Compound; Symmetry; measured; Functional; Result
RbAgPuSe2S; P21/m; -; HSE06; theoretical E_g (direct) 0.73 eV
Ba2VBr6; P21/c, no. 14; -; HSE06; theoretical E_g (direct) 4.27 eV
C2H3ClCuN; Pnma; -; HSE06; "theoretical E_g (direct) 4.48 eV; theoretical energy gap including spin-orbit interaction 4.23 eV"
Fe3(O2)4(PO4)2; P-1, no. 2; -; HSE06; theoretical E_g (direct) 2.49 eV
BaSrMnTe3; Pnma; -; r2SCAN+rVV10; "theoretical E_g (direct) 1.62 eV; theoretical energy gap including spin-orbit interaction 1.48 eV"
B2S3 (boron sulfide); Cc, no. 9; -; r2SCAN; theoretical E_g (direct) 2.63 eV
Cs2ThS3; C2/m; -; HSE06; "theoretical E_g (direct) 3.87 eV; theoretical energy gap including spin-orbit interaction 3.61 eV; theoretical lowest direct energy gap with spin–orbit effects 3.85 eV"
Zn2TiO4 (zinc orthotitanate); C2, no. 5; Zn2TiO4 (cubic inverse spinel, Fd-3m): optical gap 3.44 eV (direct Tauc plot, phase assigned within multiphase powder, diffuse reflectance Tauc plot); r2SCAN; theoretical E_g (direct) 2.72 eV
MgAlVO4; Imma, no. 74; -; HSE06; theoretical E_g (direct) 3.16 eV
CsSb; P212121; band gap 0.8 eV; HSE06; "theoretical E_g (direct) 1.12 eV; theoretical energy gap including spin-orbit interaction 1.07 eV; theoretical lowest direct energy gap with spin–orbit effects 1.07 eV"
Cs2PdBrCl3; Amm2, no. 38; -; HSE06; "theoretical E_g (direct) 3.09 eV; theoretical energy gap including spin-orbit interaction 3.00 eV"
Ac2MgMoO6; P-1, no. 2; -; HSE06; theoretical E_g (direct) 1.74 eV
K2TlInBr4; P2/m, no. 10; -; HSE06; "theoretical E_g (direct) 3.54 eV; theoretical energy gap including spin-orbit interaction 3.42 eV; theoretical lowest direct energy gap with spin–orbit effects 3.42 eV"
Ca2YNbO6; Pc, no. 7; -; HSE06; "theoretical E_g (direct) 5.50 eV; theoretical energy gap including spin-orbit interaction 5.39 eV"
ordered Ba0.5Ca0.5ZrO3; Imm2, no. 44; -; HSE06; "theoretical E_g (direct) 5.31 eV; theoretical energy gap including spin-orbit interaction 5.24 eV"
Fr2K3H5; C2/m, no. 12; -; HSE06; "theoretical E_g (direct) 3.65 eV; theoretical energy gap including spin-orbit interaction 3.59 eV; theoretical lowest direct energy gap with spin–orbit effects 3.62 eV"